Simulation summary

formula  space group  functional  result
ZrW5Mo6  Immm  r2SCAN  C11 430 GPa; C12 161 GPa; C13 216 GPa; C22 481 GPa; C23 161 GPa; C33 435 GPa
Rb2KAs2Cl9  P321  r2SCAN+rVV10  K quadrupolar coupling constant C_Q (absolute value) 0.854 MHz; highest NQR transition frequency for K 0.427 MHz; principal EFG component V_zz at the As site -3.98 ×10²¹ V/m²; (V_xx − V_yy)/V_zz at the As site 0.00; As quadrupolar coupling constant C_Q (absolute value) 29.9 MHz; highest NQR transition frequency for As 15.0 MHz